Simulation summary

crystal  symmetry  system  functional  remark  result
flat, uncovered (100) face of IrSi in the MnP structure, ending in a layer of Si atoms  -  termination whose next layer down is (Ir) at a depth of 1.00 Å, minimal surface unit cell  r2SCAN  -  outermost interlayer spacing change (+ expansion, − contraction) -16.4 %
c-Si  -  platinum–hydrogen complex (Pt<sub>Si</sub>–H<sub>i</sub>), charge 0, Cs symmetry, local vibrational mode: the 3rd highest of 3, a bend or wag of H across its bond to Pt  PBEsol at r2SCAN's lattice  -  ω<sub>harm</sub> (64-site cell, 1 k-point) 533 cm-1
the aqueous cleavage of the Hf-O bond of HfF3-OSi(OH)3 (a cluster model of a silicate of Hf) by F⁻  -  3 further explicit waters, etchant at 1 mol/L, a path on which the metal first binds the new group  ωB97M-V/SMD//B3LYP-D4  this method missed its lab check; no saddle was found, so a constrained structure stands in for it; includes the metal's uptake of water; the metal may hold too few waters; forms with a further bridge, which can be much lower, were left out  electronic energy change from the separated reactants to transition state 3 (Hf-O bond dissociation) -141.2 kJ mol⁻¹
alpha-quartz SiO2  P3221  Zr on Si's site next to interstitial F, charge -1  r2SCAN  such values missed their lab check  O 1s binding energy shift relative to defect-free bulk in the initial-state approximation (single atom 3.7 Å from the defect centre) -0.82 eV; initial-state Si 2p BE shift vs. pristine bulk (one atom at 4.2 Å from the defect center, lower-valued of 2 distinct environments there) -1.24 eV; Si 2p BE shift vs. defect-free bulk in the initial-state approximation (single atom 4.2 Å from the defect centre, higher-valued of 2 environments at this distance) -0.66 eV
ceria (CeO<sub>2</sub>)  -  carbon interstitial, atoms exchanged with reservoirs of the pure elements  rev-vdW-DF2 with HSE06 band edges  a lower state may be missing; not checked against measurements  defect formation energy E^f for a mid-gap Fermi level 1.71 eV; stable charge state q at midgap E<sub>F</sub> 4 e
adsorbate-free Ru (0001) facet  -  W atom (in F5W; bonded to 5 F, and to Ru of the surface) of the adsorbed product of the step WF6 → WF5* + F*, adsorbed at an areal density of 0.99/nm²  RPBE ΔSCF on r2SCAN+rVV10 geometries  its lab check passed, but had no case like this; its calibration, in a metal, may not carry over; the product may have lower forms; less sure for a transition metal in a compound  Fermi-referenced W 4f7/2 XPS binding energy calibrated to a single measured peak 33.54 eV
H_i defect in amorphous In-Ga-Zn oxide, cation ratio In:Ga:Zn = 2:2:1  -  number of atoms: 168, sample index: 3  HSE06 (relaxed in HSE06)  a learned potential made the glass; not checked against measurements; the RPA puts such levels lower in energy  energy below the CB edge at which the formation energies of the most stable +1 site and the most stable -1 site cross (hydride only for charge -1) -0.90 eV; E<sub>C</sub> − ε(+1/-1) with each charge state at its lowest-energy site -0.40 eV
β-Si<sub>3</sub>N<sub>4</sub>  P6<sub>3</sub>/m  magnesium–hydrogen complex (Mg<sub>Si</sub>–H<sub>i</sub>), charge 0, Cs symmetry, atom: the defect's H, with 1 N and 1 Mg as neighbours  r2SCAN  -  on-site force constant along the stiffest axis (all other atoms fixed) 37.9 eV/Å²; on-site force constant along the intermediate principal axis (all other atoms fixed) 4.24 eV/Å²; self-force constant along the softest principal axis with the rest of the lattice frozen 3.98 eV/Å²; decrease in harmonic zero-point energy on replacing hydrogen with deuterium 94 meV
gas-phase insertion Pt(CH3)3Cp + SiH2 → Pt(SiH2CH3)(CH3)2Cp  -  -  ωB97X-D3(BJ)  -  length of the first reactant's platinum–carbon bond undergoing reaction 2.05 Å; Pt-C Mayer BO (reacting bond, reactant 1) 0.94; Hirshfeld atomic charge on platinum in reactant 1 0.49 e
the gas-phase dissociative ionization e⁻ + BMe(AsH3) → B(AsH3)⁺ + CH3 + 2 e⁻  -  -  B2GP-PLYP-D3(BJ)//ωB97X-D3(BJ)  not checked against measurements; a ground state's spin is unsure  thermodynamic energy threshold E<sub>thr</sub> at 0 K 10.44 eV
amorphous Al<sub>2</sub>O<sub>3</sub> bearing 7.2 OH groups per square nanometer  -  S atom (bonded to O and Al of the surface; accepting an H bond from O) of reacted atomic S (turned into HOS (with OH from the slab, on Al)), adsorbed at an areal density of 0.90/nm²  r2SCAN+rVV10  one small patch, and a learned potential made the glass; the surface is metastable, as it has a lower form; other products may be lower  adsorbate–surface S–O bond length 1.71 Å; adsorbate–surface S–Al bond length 2.25 Å; H···A hydrogen-bond length (accepted from O) 2.25 Å; height relative to the topmost heavy atom of the surface before adsorption 0.1 Å
Ir  Fm-3m  Ru on Ir's site at the coherent twin boundary on (111)  PBEsol on r2SCAN geometries  not checked against measurements  segregation energy at the site closest to the fault plane (negative = bound) -0.042 eV
an adlayer of atomic Cl on Sc/Si-terminated ScSi(010) (axes c < a < b)  -  1.16 nm² cell  r2SCAN+rVV10//rev-vdW-DF2  not checked against measurements; the program warned about an electronic state  integral formation energy per adsorbate at 0.9 nm⁻², referred to gaseous Cl<sub>2</sub> -3.65 eV; integral formation energy per adsorbate at 3.4 nm⁻², referred to gaseous Cl<sub>2</sub> -3.59 eV; integral formation energy per adsorbate at 5.2 nm⁻², referred to gaseous Cl<sub>2</sub> -3.41 eV; integral formation energy per adsorbate at 6.9 nm⁻², referred to gaseous Cl<sub>2</sub> -3.29 eV; integral formation energy per adsorbate at 7.7 nm⁻², referred to gaseous Cl<sub>2</sub> -3.11 eV
the gas-phase ligand exchange In(CH3)3 + AlI3 → In(CH3)2I + Al(CH3)I2  -  -  PBE0-D3(BJ)//ωB97X-D3(BJ)  not checked against measurements  ΔH<sub>rxn</sub> at 298 K -54.9 kJ mol⁻¹
Mg-doped polar orthorhombic Hf<sub>0.5</sub>Zr<sub>0.5</sub>O<sub>2</sub> (Pca2₁) with Mg on 9.38% of cation sites and charge-compensating vacancies on 4.69% of O sites  -  fully relaxed (zero stress), one Zr<sub>15</sub>Hf<sub>14</sub>Mg<sub>3</sub>O<sub>61</sub> SQS realization, single ferroelectric domain, Voigt axes 1 ∥ long lattice vector and 3 ∥ P counted from fluorite  PBEsol  not checked against measurements  piezoelectric coefficient d<sub>33</sub> -2.1 pm/V; piezoelectric coefficient d<sub>31</sub> 4.6 pm/V; piezoelectric coefficient d<sub>32</sub> -3.5 pm/V; piezoelectric coefficient d<sub>15</sub> 6.4 pm/V; piezoelectric coefficient d<sub>24</sub> 18.7 pm/V; d<sub>33,f</sub> with in-plane substrate clamping, along c -2.04 pm/V
ion-pair production in the gas phase (e + PF<sub>3</sub> → PF<sub>2</sub>⁺ + F⁻ + e)  -  -  ωB97M-V//ωB97X-D3(BJ)  not checked against measurements  thermodynamic energy threshold E<sub>thr</sub> at 0 K 11.05 eV
a parallel bilayer of WSe2 sliding from AbA BcB to AbA CaC stacking  -  sites lettered from the bottom, anions in capitals  r2SCAN+rVV10  not checked against measurements  interlayer binding energy 21.25 meV/Å^2; sliding energy barrier 14.36 meV per unit cell; sliding energy barrier per unit area 1.519 meV/Å^2; critical shear stress for interlayer sliding 401 MPa; monolayer 2D elastic constant C11 132.2 N/m; monolayer 2D elastic constant C12 25.9 N/m
TaF5 adsorbed on hydroxylated monoclinic HfO2(-111), with 2.3 terminal OH and 2.3 bridging OH per nm²  -  coverage 0.76 per nm², intact  HSE06-D3//r2SCAN+rVV10  not checked against measurements; partly dissociated, with a bond stretched by over 18%; distant slab atoms move, so it may depend on the cell's size; counts from the monomer, though the vapour can be largely dimers; a bond of the surface opens  adsorbate binding energy E<sub>b</sub> (more negative = stronger binding) -3.51 eV
glassy MgAl<sub>2</sub>O<sub>4</sub>  -  reaction Al-O + H2O → Al-OH + H-O of one molecule with one Al-O bond, averaged over 3 representative bonds  r2SCAN+rVV10  this method missed its lab check on reaction energies; a learned potential made the glass; the search is unsure in glasses with a metal; many such bonds gave no path; at some sites the attacked bond doesn't fully break; at some sites it includes a lasting rearrangement of the glass  energy change on reaction, starting from the free gas and the gas-free glass (negative when favoured) 0.28 eV
F-terminated m-ZrO<sub>2</sub>(-111) (18.0 F nm⁻²)  -  ligand transfer F* + BCl3 → Cl* + BFCl2, which hands Cl to a top Zr atom (originally bonded to 5 F and 3 O), surface unit cell of 1.33 nm²  transition-state theory on rev-vdW-DF2//r2SCAN+rVV10  r2SCAN+rVV10 missed its lab check on barriers; a higher saddle may lie on the way; the starting site has a lower form; the surface is metastable, as it has a lower form  log10 of the rate per vacant site in s⁻¹ for barrier crossing from the gas phase, 1 Torr and 150 °C -2.2; log10 of the rate per vacant site in s⁻¹ for barrier crossing from the gas phase, 1 Torr and 250 °C -1.5; log10 of the rate per vacant site in s⁻¹ for barrier crossing from the gas phase, 1 Torr and 350 °C -1.1; common logarithm of the elementary-step rate constant in s⁻¹ at 150 °C, referenced to the adsorbed state 5.3; common logarithm of the elementary-step rate constant in s⁻¹ at 250 °C, referenced to the adsorbed state 6.5; common logarithm of the elementary-step rate constant in s⁻¹ at 350 °C, referenced to the adsorbed state 7.3
amorphous InGaZnO4 of low density (4.75 g/cm³)  -  Zn atom (bonded to 4 O; 3.18 Å from the defect) at an O vacancy holding one H (charge -1; as H on metal; the missing O was bonded to 1 Ga and 3 Zn; nearest metals Ga at 1.7 Å, Zn at 1.8 Å, Zn at 2.1 Å, Ga at 3.7 Å and In at 3.7 Å)  r2SCAN  not checked against measurements; a learned potential made the glass; it may ionize in a larger cell; metals trap two of the electrons, and in HSE06 such forms are almost never as stable as charge +1; without the cell's charged background, about 0.2 eV higher per unit of positive charge; with the core hole its sign may differ  initial-state Zn 1s binding energy relative to the average for zinc in the defect-free film -0.55 eV; initial-state Zn 1s core-level binding energy shift relative to the same atom in the defect-free structure -0.03 eV
tetragonal (P42/nmc) Hf0.5Zr0.5O2 with W on 6.25% of the cation sites and compensating vacancies on 3.12% of the cation sites  -  stress-free, one quasi-random Zr15Hf14W2O64 cell  HSE06 on r2SCAN+rVV10 geometries  not checked against measurements; the tetragonal cell is distorted, and is tetragonal only on average  energy of the highest filled state with respect to the polar Pca2_1 phase's, with the anions as the alignment reference -0.20 eV; E<sub>CBM</sub> − E<sub>CBM</sub>(polar Pca21 phase), aligned at the anions 0.28 eV
O dangling bond (backed by one Si) near the interface of SiO2 on Si0.75Ge0.25(001) strained to Si  -  5.3 Å into the amorphous SiO2 from interface 1, total charge 0, reaction: O-H + H′2 → O-H′ + HH′  RPBE  one path at one site in one model; the reactants have a lower arrangement; the products have a lower arrangement; the same calculation in HSE06 missed its lab check  reaction energy -0.18 eV
diamond-cubic Ge  Fd-3m  silicon–tin complex (Si<sub>Ge</sub>–Sn<sub>Ge</sub>), at the measured lattice, charge 0, atom: Ge with 3 Ge at 2.44 Å and 1 Sn at 2.58 Å, 2.6 Å from the defect  r2SCAN  -  net Bader charge on Ge in the ground state -0.10 e; Δq<sub>Bader</sub>(Ge) relative to the pristine bulk -0.10 e